Computed values

Calculations on Zr2VCN2 (space group Cm) with PBEsol yield a mean bond length between the Zr site and its 6 nearest neighbours of 2.287 angstrom.

With r2SCAN, we obtain for CN2Zr3 (space group Cm, #8) a mean bond length between the Zr site and its 6 nearest neighbours of 2.342 angstrom.

With r2SCAN, we obtain for Mg2ZrTaN4 (space group P2/m) a mean bond length between the Zr site and its 6 nearest neighbours of 2.217 angstrom.

Calculations on Br4Cl2Rb2Zr (space group C2/m, #12) with r2SCAN yield a mean bond length between the Zr site and its 6 nearest neighbours of 2.582 angstrom.

Calculations on PtSSe3Zr (space group Pm, #6) with r2SCAN+D3(BJ) yield a mean bond length between the Zr site and its 6 nearest neighbours of 2.661 angstrom.

Calculations on Zr2SSeTe2 (space group Pm) with r2SCAN+D3(BJ) yield a mean bond length between the Zr site and its 6 nearest neighbours of 2.766 angstrom.